First-principles data

- 2H-MoS2 (space group P63/mmc), Nb on Mo's site next to a vacancy of S, 2H polytype, at the measured lattice, charge -1, atom: Mo with 5 S at 2.37 to 2.40 Å, 2.4 Å from the defect: PBEsol ΔSCF on r²SCAN geometries (remark: such values missed their lab check, which had only other elements) Mo 3d core-level shift (CLS) referenced to the ideal bulk crystal -0.66 eV
- bixbyite indium oxide (space group Ia$\bar{3}$), Mg$_{\mathrm{In}}$–Mo$_{\mathrm{In}}$ center, charge +2, on the In site with 6 O at 2.18 Å and the In site with 6 O at 2.13 to 2.23 Å, atom: Mo with 6 O at 1.82 to 2.16 Å, part of the defect: PBEsol ΔSCF on r²SCAN geometries (remark: such values missed their lab check, which had only other elements; less sure, as charge may have moved towards the hole) Mo 3d core-level binding energy shift relative to substitutional Mo on the In site in charge state +3 -0.35 eV